First-principles data

When CsAgSe(110) (P4/nmm) is calculated with r2SCAN+rVV10, the E_surf is 0.34 J/m^2.

We ran r2SCAN+rVV10 on MnGe₃Te₄ (R3m) and found that its mean atomic volume is 26.2 A^3/atom.

When InAl₄As₅ (I4̄m2) is calculated with r2SCAN+rVV10, the ΔHf is -0.55 eV/atom.

We ran r²SCAN on Sr₃V₂WO₉ (P4/mmm) and found that its bulk modulus B is 179 GPa.